Computed values

When TlNbH2Cl8 (P-1) is calculated with r2SCAN+rVV10 shifted to the HSE06 gap, the refractive index n for 589 nm light polarised at 11° to the c axis is 2.07, the real part of the refractive index at 589 nm with the electric field 25° off the a axis is 2.20 and the principal refractive index at 589 nm (11° from b) is 2.21.

When Bi3TiTaO9 (P21) is calculated with r2SCAN shifted to the HSE06 gap with spin–orbit coupling, the refractive index at 589 nm for light polarized nearly perpendicular to the ab plane is 2.43, the real part of the refractive index for E ∥ b at 589 nm is 2.45 and the real part of the refractive index at 589 nm with the electric field 7° off the a axis is 2.49.

We ran r2SCAN+rVV10 shifted to the HSE06 gap on RbCu2PuBr6 (R-3, no. 148) and found that its ordinary refractive index at 589 nm is 1.88 and its n (E ∥ c, λ = 589 nm) is 1.75.

When AgIn(SeO3)2 (Pnma) is calculated with r2SCAN shifted to the HSE06 gap, the n_a(589 nm) is 1.87, the real part of the refractive index for E ∥ b at 589 nm is 1.97 and the n (E ∥ c, λ = 589 nm) is 1.93.

When Fr2AuBr7 (I4/mmm, no. 139) is calculated with r2SCAN+rVV10 shifted to the HSE06 gap, the ordinary refractive index at 589 nm is 3.50 and the n (E ∥ c, λ = 589 nm) is 3.06.

We ran r2SCAN+U shifted to the HSE06 gap on BaWF6 (C2/m) and found that its refractive index n for 589 nm light polarised at 44° to the c axis is 1.58, its real part of the refractive index for E ∥ b at 589 nm is 1.63 and its real part of the refractive index at 589 nm with the electric field 19° off the a axis is 1.64.

When Cs3ScS3 (C2/m, no. 12) is calculated with r2SCAN+rVV10 shifted to the HSE06 gap, the refractive index n for 589 nm light polarised at 31° to the c axis is 1.92, the real part of the refractive index for E ∥ b at 589 nm is 1.98 and the real part of the refractive index at 589 nm with the electric field 44° off the a axis is 2.01.

When Ca2AlGeAs (P21/m, no. 11) is calculated with r2SCAN shifted to the HSE06 gap, the real part of the refractive index for E ∥ b at 589 nm is 3.78, the real part of the refractive index at 589 nm with the electric field 41° off the a axis is 4.13 and the refractive index n for 589 nm light polarised at 44° to the c axis is 4.40.

When Rb3AgNp2O9 (P-3m1) is calculated with r2SCAN shifted to the HSE06 gap, the ordinary refractive index at 589 nm is 2.37 and the n (E ∥ c, λ = 589 nm) is 2.45.

We ran r2SCAN shifted to the HSE06 gap on Rb3IrF7 (Cm) and found that its refractive index n for 589 nm light polarised at 23° to the c axis is 1.51, its real part of the refractive index at 589 nm with the electric field 41° off the a axis is 1.55 and its real part of the refractive index for E ∥ b at 589 nm is 1.56.

When Ag2(NH3)(N5)2 (P21/c, no. 14) is calculated with r2SCAN shifted to the HSE06 gap, the RI (λ = 589 nm, ⊥ ab plane) is 1.67, the real part of the refractive index for E ∥ b at 589 nm is 1.82 and the n_a(589 nm) is 1.82.

We ran r2SCAN shifted to the HSE06 gap on Na2RuCl6 (P21/c, no. 14) and found that its real part of the refractive index at 589 nm with the electric field 12° off the a axis is 1.66, its refractive index n for 589 nm light polarised at 20° to the c axis is 1.96 and its real part of the refractive index for E ∥ b at 589 nm is 2.06.

We ran r2SCAN+U+rVV10 shifted to the HSE06 gap on TlAg2CrCl8 (P2/m, no. 10) and found that its real part of the refractive index at 589 nm with the electric field 42° off the a axis is 2.32, its real part of the refractive index for E ∥ b at 589 nm is 2.43 and its refractive index n for 589 nm light polarised at 45° to the c axis is 3.21.

When Mg2MnSc2S6 (C2/m) is calculated with r2SCAN shifted to the HSE06 gap, the refractive index at 589 nm for light polarized nearly perpendicular to the ab plane is 2.50, the real part of the refractive index at 589 nm with the electric field 3° off the a axis is 2.59 and the real part of the refractive index for E ∥ b at 589 nm is 2.64.

When Mg3CdO4 (Cmmm, no. 65) is calculated with r2SCAN shifted to the HSE06 gap, the n_a(589 nm) is 1.87, the real part of the refractive index for E ∥ b at 589 nm is 1.86 and the n (E ∥ c, λ = 589 nm) is 1.84.

We ran r2SCAN+rVV10 shifted to the HSE06 gap on Rb2LiAs (Cmcm) and found that its n_a(589 nm) is 2.86, its real part of the refractive index for E ∥ b at 589 nm is 2.92 and its n (E ∥ c, λ = 589 nm) is 2.91.

We ran r2SCAN shifted to the HSE06 gap on Sr2(SO3)(SO4) (Cm) and found that its real part of the refractive index at 589 nm with the electric field 11° off the a axis is 1.62, its refractive index n for 589 nm light polarised at 32° to the c axis is 1.67 and its real part of the refractive index for E ∥ b at 589 nm is 1.69.

We ran r2SCAN+U shifted to the HSE06 gap on Fe(SO4)2 (R3) and found that its ordinary refractive index at 589 nm is 1.70 and its n (E ∥ c, λ = 589 nm) is 1.24.

We ran r2SCAN+U shifted to the HSE06 gap on CoMnO4 (P-1, no. 2) and found that its refractive index n for 589 nm light polarised at 51° to the c axis is 3.41, its refractive index n for 589 nm light polarised at 43° to the c axis is 4.10 and its principal refractive index at 589 nm (34° from b) is 4.55.

We ran r2SCAN+rVV10 shifted to the HSE06 gap on BaPbGeS4 (P21/m, no. 11) and found that its real part of the refractive index for E ∥ b at 589 nm is 2.56, its real part of the refractive index at 589 nm with the electric field 35° off the a axis is 2.62 and its refractive index n for 589 nm light polarised at 17° to the c axis is 2.64.

When KPr(SeO4)2 (P21/c, no. 14) is calculated with r2SCAN shifted to the HSE06 gap, the real part of the refractive index for E ∥ b at 589 nm is 1.72, the real part of the refractive index at 589 nm with the electric field 33° off the a axis is 1.74 and the refractive index n for 589 nm light polarised at 34° to the c axis is 1.78.

We ran r2SCAN+U shifted to the HSE06 gap on Ti3TaO8 (P1) and found that its refractive index n for 589 nm light polarised at 46° to the c axis is 2.09, its principal refractive index at 589 nm (45° from b) is 2.28 and its refractive index n for 589 nm light polarised at 45° to the c axis is 2.37.

We ran r2SCAN shifted to the HSE06 gap on PrGdAg2O4 (P-3m1, no. 164) and found that its ordinary refractive index at 589 nm is 2.19 and its n (E ∥ c, λ = 589 nm) is 2.10.

We ran r2SCAN+rVV10 shifted to the HSE06 gap on RbAuGeS3 (C2/m, no. 12) and found that its real part of the refractive index at 589 nm with the electric field 3° off the a axis is 2.15, its real part of the refractive index for E ∥ b at 589 nm is 2.38 and its refractive index at 589 nm for light polarized nearly perpendicular to the ab plane is 2.40.

We ran r2SCAN shifted to the HSE06 gap on HfTaN3 (Pnma, no. 62) and found that its n_a(589 nm) is 3.86, its real part of the refractive index for E ∥ b at 589 nm is 4.17 and its n (E ∥ c, λ = 589 nm) is 3.32.

We ran r2SCAN+rVV10 shifted to the HSE06 gap on huangite (CaAl6(SO4)4(OH)12) and found that its ordinary refractive index at 589 nm is 1.60 and its n (E ∥ c, λ = 589 nm) is 1.61.

When monocalcium phosphate (P-1, no. 2) is calculated with r2SCAN shifted to the HSE06 gap, the principal refractive index at 589 nm (35° from b) is 1.54, the real part of the refractive index at 589 nm with the electric field 40° off the a axis is 1.56 and the real part of the refractive index at 589 nm with the electric field 54° off the a axis is 1.58.

We ran r2SCAN shifted to the HSE06 gap with spin–orbit coupling on BiSc3(BO3)4 (R32, no. 155) and found that its ordinary refractive index at 589 nm is 2.00 and its n (E ∥ c, λ = 589 nm) is 1.93.

We ran r2SCAN+rVV10 shifted to the HSE06 gap on CaZnPI (R-3m, no. 166) and found that its ordinary refractive index at 589 nm is 2.79 and its n (E ∥ c, λ = 589 nm) is 2.64.

When Rb2EuMgSb2 (P-4m2) is calculated with r2SCAN+rVV10 shifted to the HSE06 gap, the ordinary refractive index at 589 nm is 2.88 and the n (E ∥ c, λ = 589 nm) is 2.71.

When Ru(HF2)F3 (C2/c, no. 15) is calculated with r2SCAN+rVV10 shifted to the HSE06 gap, the real part of the refractive index for E ∥ b at 589 nm is 1.60, the real part of the refractive index at 589 nm with the electric field 11° off the a axis is 1.80 and the refractive index n for 589 nm light polarised at 39° to the c axis is 1.87.

When Cs2K3OsO6 (C2/m, no. 12) is calculated with r2SCAN shifted to the HSE06 gap, the real part of the refractive index for E ∥ b at 589 nm is 1.72, the real part of the refractive index at 589 nm with the electric field 27° off the a axis is 1.97 and the refractive index n for 589 nm light polarised at 49° to the c axis is 2.22.